bare Ir(111), ordered monolayer of the sulfonic acid C8H18O3S (R-SO3H → RSO3* + ½ H2, R = octyl), 3.93 molecules per nm², 1 per cell by optB88-vdW on rev-vdW-DF2 geometries (remark: not checked against measurements; noisy by about 0.05 eV) → work function of the bare surface 5.77 eV
pristine Ti(0001), ordered monolayer of the amine C10H6F17N (R-NH2 → RNH2*, R = 1H,1H,2H,2H-perfluorodecyl), surface density 2.25 molecules per nm², 1 in each cell by r2SCAN+rVV10 on rev-vdW-DF2 geometries (remark: not checked against measurements; r2SCAN+rVV10's magnetism here may be an artefact) → work function of the bare surface 4.63 eV
pristine Ta(110), ordered monolayer of the amine C8H19N (R-NH2 → RNH2*, R = octyl), surface density 3.72 molecules per nm², 2 in each cell by optB88-vdW on rev-vdW-DF2 geometries (remark: not checked against measurements; noisy by about 0.05 eV) → work function of the bare surface 4.99 eV
bare Cu(110), ordered monolayer of the phosphonic acid C8H19O3P (R-PO(OH)2 → RPO3H* + ½ H2, R = octyl), 3.72 molecules per nm², 1 per cell by optB88-vdW on rev-vdW-DF2 geometries (remark: not checked against measurements; noisy by about 0.05 eV) → work function of the bare surface 4.77 eV
pristine Al(111), ordered monolayer of the amine C12H27N (R-NH2 → RNH2*, R = dodecyl), surface density 3.63 molecules per nm², 1 in each cell by BEEF-vdW on rev-vdW-DF2 geometries (remark: not checked against measurements) → work function of the bare surface 4.28 eV
bare RuO2(110), ordered monolayer of the amine C4H11N (R-NH2 → RNH2*, R = butyl), 2.55 molecules per nm², 1 per cell by optB88-vdW on rev-vdW-DF2 geometries (remark: not checked against measurements; r2SCAN+rVV10's magnetism here may be an artefact; noisy by about 0.05 eV) → work function of the bare surface 5.75 eV
adsorbate-free θ-phase TaN(0001) with Ta as the top layer, ordered monolayer of the thiol C18H38S (R-SH → RS* + ½ H2, R = octadecyl), surface density 5.38 molecules per nm², 2 in each cell by rev-vdW-DF2 (remark: not checked against measurements) → work function of the bare surface 5.27 eV